PBEsol run on Zr5GeN8 (space group I-4, #82) (remark: doubtful: the cell and its end members may not have kept one structure) finished: energy of mixing ΔE_mix (reference states: Zr3N4 and Ge3N4, both in space group I-43d) = 162.6 meV/atom
PET-MAD-S 1.6 (machine-learned potential) run on ZrGe5N8 (space group I-4, #82) (remark: doubtful: the cell and its end members may not have kept one structure) finished: energy of mixing ΔE_mix (reference states: Zr3N4 and Ge3N4, both in space group I-43d) = 91.13 meV/atom